With r2SCAN+rVV10, we obtain for a surface O atom (bonded to 2 Si, and to Hf of the adsorbate; 2.3 Å below the adsorbate-free surface's top heavy atom) beside intact adsorbed Hf(OMe)4 on am-SiO2 with a surface OH concentration of 4.1 per nm² (areal coverage of 0.69 per square nanometer) (remark: one small patch, and a learned potential made the glass; the surface is metastable, as it has a lower form) a shortest O–Si bond length of 1.66 Å, a longest O–Si bond length of 1.73 Å and a surface–adsorbate O–Hf bond length of 2.35 Å.